Computed values

rutile-type TiO2 with 2 substitutional Al on the Ti sublattice and 1 vacancy on the O sublattice per 16-formula-unit cell, lowest arrangement found, (101) film strained 50% of the way to the lattice of SnO2, space group P1, the ideal rutile cell's axes by DFT-LDA (remark: not checked against measurements; the rutile cell can't hold a distortion that may lower it; for one orientation of the dopants) => a 4.615 Å, unit cell parameter b 4.631 Å, unit-cell dimension c 2.898 Å, Vf.u. 30.94 Å³, max(abs(α − 90°), abs(β − 90°), abs(γ − 90°)) 2.3 deg
polar o-Hf0.5Zr0.5O2 co-doped on the cation sublattice with Ba (6.25%) and Ta (12.5%), stress-free, one quasi-random Hf13Zr13Ta4Ba2O64 cell by DFT-LDA (remark: not checked against measurements) => lattice constant a 5.230 Å, b-axis lattice parameter 5.035 Å, cell length c 5.035 Å
Ba-substituted polar orthorhombic HfO2 with Ba on 3.12% of cation sites and 1.56% of the O sites vacant to compensate it, (111) film at +3% biaxial strain, one quasi-random Hf31BaO63 cell by r2SCAN meta-GGA (remark: not checked against measurements) => lattice constant a 5.358 Å, b-axis lattice parameter 5.098 Å, cell length c 5.133 Å
rock-salt MgO with 4 Be for Mg in 16 formula units, one quasi-random cell, (001) film clamped to the lattice of VN, space group P1, pseudocubic axes a ≤ b by DFT (PBEsol) (remark: not checked against measurements) => a 4.062 Å, unit cell parameter b 4.068 Å, unit-cell dimension c 4.273 Å, Vf.u. 17.64 Å³, max(abs(α − 90°), abs(β − 90°), abs(γ − 90°)) 1.4 deg
SrHfO3 (perovskite), (111) film at -2% biaxial strain, space group P21/c, pseudocubic axes a ≤ b ≤ c by DFT-LDA (remark: not checked against measurements) => a 3.995 Å, unit cell parameter b 4.014 Å, unit-cell dimension c 4.014 Å, Vf.u. 64.30 Å³, average bond angle at the anions bridging octahedra 154.6 deg, max(abs(α − 90°), abs(β − 90°), abs(γ − 90°)) 1.6 deg
ZB AlN containing 4.17% scandium (cation basis), stress-free, one quasi-random Al46Sc2N48 cell by DFT-LDA => lattice constant a 4.362 Å
Al-substituted polar orthorhombic ZrO2 with Al on 6.25% of cation sites and 1.56% of the O sites vacant to compensate it, (111) film at -1% biaxial strain, one quasi-random Zr30Al2O63 cell by r2SCAN meta-GGA (remark: not checked against measurements; the polar phase is strongly distorted) => lattice constant a 5.265 Å, b-axis lattice parameter 5.045 Å, cell length c 5.063 Å
periodic (110) heterostructure of rutile-structured TiO2 and ZrO2, 1 and 1 cation planes in turn, stress-free, space group Pc, the ideal rutile cell's axes a ≤ b by r²SCAN+rVV10 (remark: not checked against measurements) => a 4.752 Å, unit cell parameter b 4.752 Å, unit-cell dimension c 3.133 Å, Vf.u. 35.37 Å³, max(abs(α − 90°), abs(β − 90°), abs(γ − 90°)) 1.3 deg
Gd,Ti-codoped polar orthorhombic (Pca2_1) HfO2 with Gd on 12.5% and Ti on 6.25% of the cation sites and compensating vacancies on 3.12% of the O sites, stress-free, one quasi-random Hf26Gd4Ti2O62 cell by HSE06 hybrid DFT (remark: not checked against measurements; the polar phase is strongly distorted) => lattice constant a 5.227 Å, b-axis lattice parameter 5.094 Å, cell length c 5.103 Å
Mg-doped Al0.67Sc0.33N in the planar-constrained layered hexagonal phase (12.5% cation substitution, compensating vacancies at 4.17% of N sites), stress-free, one quasi-random Al26Sc16Mg6N46 cell by DFT-LDA (remark: not checked against measurements) => lattice constant a 3.453 Å, cell length c 4.245 Å
perovskite SrTiO3 with 2 Y for Ti and 1 O vacancy in 8 formula units, lowest arrangement found, stress-free, space group P1, pseudocubic axes a ≤ b ≤ c by DFT (PBEsol) (remark: not checked against measurements) => a 3.972 Å, unit cell parameter b 3.978 Å, unit-cell dimension c 4.054 Å, Vf.u. 64.07 Å³, average bond angle at the anions bridging octahedra 159.9 deg, max(abs(α − 90°), abs(β − 90°), abs(γ − 90°)) 0.2 deg
Ca-substituted perovskite BaTiO3 (4 Ca on Ba sites per 8 formula units), one quasi-random cell, stress-free, space group Pmm2, pseudocubic axes a ≤ b ≤ c by DFT (PBEsol) (remark: not checked against measurements) => a 3.853 Å, unit cell parameter b 3.870 Å, unit-cell dimension c 4.071 Å, Vf.u. 60.71 Å³